[PBEsol on HSE06 geometries] Hf1 O2 [Pca2₁, orthorhombic], substitutional strontium on the hafnium site, charge -1, spin 1/2, about C1 symmetry, nucleus: Sr with 8 O at 2.32 to 3.04 Å, part of the defect, 2.33 Å from the atom with the most spin (remark: this charge is never the stable one; the electron may be partly the host's own): ⁸⁷Sr quadrupolar coupling constant C_Q = -54.3 MHz, atomic spin population (Voronoi partitioning) = 0.021 electrons
[PBEsol on HSE06 geometries] Al1 N1, substitutional strontium on the aluminum site, charge +1, spin 1, about Cs symmetry, nucleus: Sr with 5 N at 2.28 to 2.90 Å, part of the defect, 2.3 Å from the atom with the most spin: ⁸⁷Sr quadrupolar coupling constant C_Q = -69.7 MHz, atomic spin population (Voronoi partitioning) = 0.106 electrons